Computed values

Formula; Symmetry; Case; Theory; Result; measured
TiSnTeS3; -; nanosheet, on the lattice of ZrSnTeS3; TASK; DOS within ~0.2 eV of E_F 0.187 states/eV per atom; -
FeCoNi3; R3m; at 8 GPa; DFT (r2SCAN); "DOS within ~0.2 eV of E_F 0.852 states/eV per atom; spin polarization near E_F -69.02 %; largest atomic spin magnetic moment 2.787 Bohr magnetons"; -
TiPdAu6; C2/m; -; DFT (LDA); DOS within ~0.2 eV of E_F 0.597 states/eV per atom; -
Mn2Co5Pt; P4mm; -; TM; "DOS within ~0.2 eV of E_F 0.879 states/eV per atom; spin polarization near E_F -39.23 %; largest atomic spin magnetic moment 3.388 Bohr magnetons"; -
Sr2Zn4Ga3Sn; P-4m2; -; hybrid DFT (HSE06); DOS within ~0.2 eV of E_F 0.320 states/eV per atom; -
Rh3CuAl2; P3m1; -; DFT (r2SCAN); "DOS within ~0.2 eV of E_F 0.492 states/eV per atom; polycrystalline shear modulus in the Voigt-Reuss-Hill approximation 86.51 GPa; Young's modulus (Voigt–Reuss–Hill average) 225.2 GPa; second-order elastic constant C11 331.3 GPa; second-order elastic constant C12 114.0 GPa; second-order elastic constant C13 110.9 GPa"; -
Ba2MgAg3Sn4; P-4m2; -; LAK; DOS within ~0.2 eV of E_F 0.435 states/eV per atom; -
YRh2P2; P4/nmm; -; hybrid DFT (HSE06); DOS within ~0.2 eV of E_F 0.310 states/eV per atom; -
Ta3VCo2; Fmm2; -; optB88-vdW; DOS within ~0.2 eV of E_F 0.924 states/eV per atom; -
LaIrPd; Imma; +1.5% biaxial strain in the (001) plane; DFT (r2SCAN); "DOS within ~0.2 eV of E_F 0.597 states/eV per atom; energy relative to the unstrained structure 3.690 meV atom⁻¹; mean biaxial stress (tension positive) 1.953 GPa"; -
HfNb2P; Cmcm; at 15 GPa; BEEF-vdW; DOS within ~0.2 eV of E_F 0.469 states/eV per atom; -
Ti8In; I4/mmm; -; AM05; DOS within ~0.2 eV of E_F 1.268 states/eV per atom; -
HfZr4Zn; P4/mmm; -; DFT (LDA); DOS within ~0.2 eV of E_F 1.338 states/eV per atom; -
Mg6Rh2Pt; P-3m1; -; DFT (LDA); DOS within ~0.2 eV of E_F 0.304 states/eV per atom; -
NiPt2Cu3; Pmmm; -; DFT (LDA); "DOS within ~0.2 eV of E_F 0.891 states/eV per atom; spin polarization near E_F -27.63 %; largest atomic spin magnetic moment 0.546 Bohr magnetons"; -
Mg2PdO3; Immm; +4.5% shear strain between [100] and [010]; mBEEF; DOS within ~0.2 eV of E_F 0.577 states/eV per atom; -
ZnZr4In5; P4/mmm; -; DFT (LDA); DOS within ~0.2 eV of E_F 0.614 states/eV per atom; -
ZrSe3 (zirconium triselenide); Cmcm; -3% biaxial strain in the (010) plane; optB88-vdW; DOS within ~0.2 eV of E_F 0.088 states/eV per atom; -
WNi8; I4/mmm; -1.2% uniaxial strain along [100]; DFT (PBEsol); "DOS within ~0.2 eV of E_F 1.212 states/eV per atom; energy relative to the unstrained structure 1.429 meV atom⁻¹; σ_uniaxial (tensile > 0) -3.732 GPa"; -
MgAuP; P63/mmc; -; BLYP; DOS within ~0.2 eV of E_F 0.196 states/eV per atom; -
Mn3B4; Immm; +1% biaxial strain in the (010) plane; DFT (PBEsol); "DOS within ~0.2 eV of E_F 0.632 states/eV per atom; spin polarization near E_F 18.31 %; largest atomic spin magnetic moment 1.729 Bohr magnetons; energy relative to the unstrained structure 2.385 meV atom⁻¹; mean biaxial stress (tension positive) 4.826 GPa"; unstrained Mn3B4 (Immm): ordered moment 0.44 μB (powder, for Mn, Mn at 4(g) site, neutron diffraction)
Y4PtGa3; Imm2; at 2 GPa; optB88-vdW; DOS within ~0.2 eV of E_F 0.739 states/eV per atom; -
C40 VSi2; P6222; -1% uniaxial strain along [0001]; DFT (LDA); DOS within ~0.2 eV of E_F 0.566 states/eV per atom; -
Au4CuBi4; I-42m; at 6 GPa; DFT (r2SCAN); DOS within ~0.2 eV of E_F 0.430 states/eV per atom; -